Relaxed structures from a DFT study of Mg on Cd's site at the I2 stacking fault on (0001) in CdSe (P63mc)

They can include metastable forms, forms that only their symmetry keeps from distorting, and reference structures, such as a clean host or a free molecule. Many lattices were held, and may come from another functional. Learned potentials proposed many of the starting structures, and made any amorphous part.

A periodic cell with the fault and a point defect at one site (95 Cd, 1 Mg and 96 Se atoms), relaxed in r2SCAN:
192
Lattice="13.0401 -7.5287 0 0 15.0574 0 -2.1733 -1.2548 28.355" pbc="T T T"
Mg 13.039 -7.528 -0.003
Cd 6.521 -3.765 -0.001
Cd 10.874 -3.785 -0.001
Cd 8.693 0 -0.001
Cd 6.516 3.762 0
Cd 10.879 3.782 -0.002
Cd -0.001 7.532 -0.001
Cd 4.346 7.528 -0.002
Cd 8.713 7.531 -0.001
Cd 2.159 11.31 -0.002
Se -0.003 0 2.584
Se 6.519 -3.765 2.663
Se 10.866 -3.768 2.663
Se 4.342 0.001 2.662
Se 8.692 -0.001 2.663
Se 2.171 3.761 2.662
Se 6.518 3.764 2.664
Se 10.867 3.766 2.663
Se -0.002 7.529 2.663
Se 4.345 7.528 2.663
Se 8.694 7.53 2.663
Se 2.169 11.295 2.662
Cd 10.881 -6.283 3.531
Cd 4.345 -2.509 3.539
Cd 8.693 -2.511 3.543
Cd 2.154 1.244 3.53
Cd 6.516 1.254 3.542
Cd 10.865 1.256 3.542
Cd -0.001 5.019 3.539
Cd 4.343 5.018 3.542
Cd 8.692 5.019 3.54
Cd 2.171 8.786 3.542
Cd 6.519 8.783 3.542
Cd -0.002 12.568 3.529
Se 10.871 -6.277 6.196
Se 4.346 -2.51 6.204
Se 8.692 -2.51 6.207
Se 2.165 1.251 6.194
Se 6.517 1.254 6.206
Se 10.865 1.256 6.206
Se -0.002 5.02 6.204
Se 4.344 5.019 6.206
Se 8.691 5.019 6.204
Se 2.171 8.784 6.206
Se 6.519 8.783 6.207
Se -0.001 12.555 6.194
Cd 6.518 -3.764 7.087
Cd 10.866 -3.768 7.083
Cd -0.002 0 7.094
Cd 4.341 0 7.082
Cd 8.691 0 7.087
Cd 2.17 3.761 7.082
Cd 6.518 3.764 7.087
Cd 10.867 3.767 7.082
Cd -0.002 7.529 7.087
Cd 4.345 7.529 7.088
Cd 8.695 7.529 7.083
Cd 2.17 11.296 7.082
Se 10.867 -3.765 9.748
Se 4.345 0.002 9.748
Se 2.173 3.764 9.748
Se 10.868 3.766 9.747
Se 8.695 7.531 9.748
Se 2.172 11.295 9.747
Se 6.519 -3.763 9.752
Se 0 0.001 9.756
Se 8.693 0.001 9.752
Se 6.52 3.766 9.751
Se 0 7.529 9.752
Se 4.347 7.53 9.752
Cd 10.866 -6.272 10.633
Cd 4.345 -2.508 10.628
Cd 8.694 -2.509 10.629
Cd 2.174 1.257 10.632
Cd 6.519 1.256 10.629
Cd 10.867 1.257 10.629
Cd 0 5.019 10.628
Cd 4.346 5.019 10.629
Cd 8.695 5.021 10.627
Cd 2.173 8.786 10.629
Cd 6.521 8.784 10.63
Cd 0 12.548 10.631
Se 10.868 -6.272 13.295
Se 4.348 -2.508 13.292
Se 8.695 -2.508 13.293
Se 2.175 1.257 13.296
Se 6.52 1.256 13.293
Se 10.868 1.257 13.293
Se 0.001 5.021 13.292
Se 4.348 5.02 13.293
Se 8.695 5.021 13.291
Se 2.175 8.785 13.292
Se 6.522 8.785 13.294
Se 0.002 12.549 13.294
Cd 8.695 -5.017 14.176
Cd 2.176 -1.254 14.176
Cd 6.521 -1.253 14.175
Cd 10.868 -1.253 14.175
Cd 0.002 2.513 14.176
Cd 4.348 2.512 14.177
Cd 8.694 2.511 14.174
Cd 2.175 6.276 14.175
Cd 6.521 6.275 14.174
Cd 10.868 6.275 14.174
Cd 0.002 10.04 14.175
Cd 4.348 10.04 14.175
Se 8.695 -5.018 16.839
Se 2.176 -1.255 16.839
Se 6.521 -1.254 16.839
Se 10.868 -1.254 16.839
Se 0.001 2.512 16.839
Se 4.349 2.511 16.841
Se 8.694 2.51 16.837
Se 2.175 6.275 16.839
Se 6.521 6.274 16.838
Se 10.868 6.275 16.837
Se 0.002 10.039 16.838
Se 4.348 10.039 16.839
Cd 6.522 -3.763 17.725
Cd 10.868 -3.763 17.726
Cd 0.002 0.001 17.721
Cd 4.348 0.001 17.725
Cd 8.695 0.001 17.724
Cd 2.175 3.765 17.725
Cd 6.523 3.766 17.726
Cd 10.868 3.765 17.72
Cd 0.002 7.53 17.724
Cd 4.348 7.53 17.724
Cd 8.695 7.529 17.722
Cd 2.175 11.294 17.725
Se 6.524 -3.765 20.39
Se 10.868 -3.765 20.392
Se 0.002 0.001 20.385
Se 4.347 -0.001 20.39
Se 8.694 0.002 20.39
Se 2.173 3.765 20.39
Se 6.523 3.766 20.391
Se 10.868 3.765 20.384
Se 0.002 7.531 20.389
Se 4.35 7.528 20.39
Se 8.695 7.529 20.386
Se 2.174 11.294 20.391
Cd 8.695 -5.022 21.275
Cd 2.172 -1.253 21.275
Cd 6.522 -1.255 21.271
Cd 10.868 -1.254 21.269
Cd 0.001 2.508 21.274
Cd 4.349 2.51 21.269
Cd 8.698 2.512 21.275
Cd 2.175 6.275 21.271
Cd 6.525 6.276 21.275
Cd 10.869 6.274 21.266
Cd -0.001 10.04 21.273
Cd 4.348 10.039 21.269
Se 8.693 -5.027 23.941
Se 2.167 -1.251 23.94
Se 6.52 -1.255 23.936
Se 10.867 -1.256 23.933
Se 0.001 2.502 23.94
Se 4.348 2.51 23.934
Se 8.7 2.513 23.94
Se 2.173 6.274 23.936
Se 6.526 6.278 23.941
Se 10.866 6.274 23.927
Se -0.008 10.042 23.939
Se 4.345 10.039 23.933
Cd 6.52 -3.766 24.816
Cd 10.867 -3.766 24.813
Cd -0.008 -0.005 24.835
Cd 4.345 0 24.815
Cd 8.694 0.001 24.815
Cd 2.173 3.763 24.815
Cd 6.522 3.765 24.815
Cd 10.867 3.774 24.836
Cd -0.001 7.53 24.815
Cd 4.348 7.529 24.815
Cd 8.7 7.525 24.837
Cd 2.171 11.293 24.813
Se 6.529 -3.772 27.48
Se 10.865 -3.763 27.476
Se -0.063 -0.036 27.502
Se 4.335 -0.006 27.48
Se 8.694 0.012 27.479
Se 2.162 3.757 27.479
Se 6.517 3.763 27.478
Se 10.866 3.837 27.503
Se -0.001 7.541 27.479
Se 4.357 7.524 27.479
Se 8.753 7.493 27.504
Se 2.173 11.292 27.476
Cd 2.151 -1.252 28.352
Cd -0.011 2.49 28.352
